Simulation summary

| Crystal | Space group | Method | Wavelength of the dip in reflectivity [nm] | Reflectance at the local minimum of the reflection spectrum [%] |
|---|---|---|---|---|
| tetragonal Ba$_{2}$MgPt$_{3}$Sb$_{4}$ | #115 | r²SCAN+rVV10 | 630 | 36 |